DFT results

We ran DD-r2SCANH on titanium incorporated on the vanadium sublattice in m-LaVO4 (1 out of 4) and found that its calculated electronic gap between occupied and empty levels is 3.527 eV, its net spin magnetic moment per cell is 1 μ_B and its largest single-site spin moment (m_max) is 0.771 μ_B.
When Ba1 Cu4 Se3 (Cmcm, orthorhombic) is calculated with optB88-vdW, the calculated electronic gap between occupied and empty levels is 0.018 eV.
When bismuth incorporated on the tellurium sublattice (site 1 of 3) in Cd4 Hg4 S5 Te3 (Pm, monoclinic) (1 out of 6) is calculated with HSE03, the calculated electronic gap between occupied and empty levels is 0.000 eV.
We ran HSE06 on lithium incorporated on the copper sublattice (site 1 of 2) in Ba1 Cu3 O4 (Cmmm, orthorhombic) (16.7% Li-doped) (remark: doubtful: the k-points may have missed a band edge, or a crossing of bands) and found that its calculated electronic gap between occupied and empty levels is 0.265 eV.
We ran PBE0-1/3 on a neutral missing oxygen atom (site 3 of 4) in Fe1 Li1 O8 W2 (C2/c, monoclinic) (48-atom supercell) (remark: not the ground state) and found that its calculated electronic gap between occupied and empty levels is 2.388 eV, its net spin magnetic moment per cell is 18 μ_B and its largest single-site spin moment (m_max) is 4.255 μ_B.
When bismuth incorporated on the silicon sublattice in In1 Si1 Te3 (P-31m, trigonal) (16.7% Bi-doped) is calculated with HSE06+D3(BJ), the calculated electronic gap between occupied and empty levels is 0.000 eV.
We ran optB88-vdW on palladium incorporated on the antimony sublattice in rhombohedral Sb2Te3 (R-3m, rhombohedral) (1 out of 14) and found that its calculated electronic gap between occupied and empty levels is 0.000 eV.
When As1 Ta1 (I4_1md, tetragonal) is calculated with r2SCAN+D3(BJ)+SOC, the calculated electronic gap between occupied and empty levels is 0.000 eV.
When nickel incorporated on the molybdenum sublattice in scheelite-type BaMoO4 (I4_1/a, tetragonal) (1 out of 4) is calculated with r2SCAN+rVV10, the calculated electronic gap between occupied and empty levels is 0.460 eV.
We ran HSE06 on a neutral boron interstitial defect in Ag1 Ca2 N1 (Cmcm, orthorhombic) (32-atom supercell) and found that its calculated electronic gap between occupied and empty levels is 0.000 eV.
When Mn substituting for Ag in AgInSe2 (R-3m) (25% Mn) is calculated with HSEsol (remark: doubtful: the moment doesn't fit the electron count, so bands are partly filled on this k-mesh), the calculated electronic gap between occupied and empty levels is 0.000 eV, the net spin magnetic moment per cell is 5 μ_B and the largest single-site spin moment (m_max) is 4.657 μ_B.
When ε-CoSi is calculated with vdW-DF2, the calculated electronic gap between occupied and empty levels is 0.000 eV.
When germanium incorporated on the phosphorus sublattice (site 5 of 5) in Ba2 Br1 P7 (P2_1/m, monoclinic) (1 out of 28) is calculated with r2SCAN, the calculated electronic gap between occupied and empty levels is 0.363 eV.
We ran HSE06 on silicon incorporated on the phosphorus sublattice in As1 In4 N2 P1 (P-42m, tetragonal) (1 out of 4) and found that its calculated electronic gap between occupied and empty levels is 0.000 eV.
We ran r2SCAN on a neutral missing thorium atom in O6 Th1 Ti1 Zr1 (Cm, monoclinic) (36-atom supercell) and found that its calculated electronic gap between occupied and empty levels is 0.749 eV.
We ran DSH on neutral interstitial boron in stillwellite-type BaBAsO5 (24-atom supercell) and found that its calculated electronic gap between occupied and empty levels is 4.143 eV, its net spin magnetic moment per cell is 1 μ_B and its largest single-site spin moment (m_max) is 0.311 μ_B.
We ran LDA on a neutral missing nitrogen atom in As2 Ga3 N1 (Pmm2, orthorhombic) (24-atom supercell) and found that its calculated electronic gap between occupied and empty levels is 0.000 eV.
We ran HSE06 on a neutral missing indium atom (site 1 of 5) in As3 Ga1 In5 Sb3 (P3m1, trigonal) (36-atom supercell) and found that its calculated electronic gap between occupied and empty levels is 0.000 eV.
When Bi16 Cl1 Se11 (R3m, rhombohedral) is calculated with LDA, the calculated electronic gap between occupied and empty levels is 0.000 eV.
When Ge2 Sb4 Se3 Te5 (Cm, monoclinic) is calculated with rVV10, the calculated electronic gap between occupied and empty levels is 0.140 eV.
We ran HSE06 on a neutral missing sulfur atom (site 2 of 3) in Al1 Cr1 La3 S7 (P6_3, hexagonal) (24-atom supercell) and found that its calculated electronic gap between occupied and empty levels is 0.759 eV, its net spin magnetic moment per cell is 8 μ_B and its largest single-site spin moment (m_max) is 3.930 μ_B.
We ran HSE06 on Al1 Pd23 Sn8 (P4/mmm, tetragonal) and found that its calculated electronic gap between occupied and empty levels is 0.000 eV.
We ran PBEsol on Bi4 Mg1 O8 (P-1, triclinic) and found that its calculated electronic gap between occupied and empty levels is 0.704 eV.
When a neutral missing phosphorus atom (site 3 of 8) in Al3 Ga5 P8 (Pm, monoclinic) (32-atom supercell) is calculated with PBEsol+D3, the calculated electronic gap between occupied and empty levels is 0.000 eV.